Simulation summary

We ran r2SCAN+rVV10 on a surface O atom (bonded to 4 La; 3.4 Å below the adsorbate-free surface's top heavy atom) beside reacted SiCl4 (split into Cl3Si (on O) and Cl (on La)) on hydroxyl-covered hexagonal La2O3(0001) bearing 10.0 OH groups per square nanometer (coverage 0.83 per nm²) (remark: one of several forms of this termination; the surface is metastable, as it has a lower form; other products may be lower) and found that its min. O-La bond distance is 2.52 Å and its max. O-La bond distance is 2.77 Å.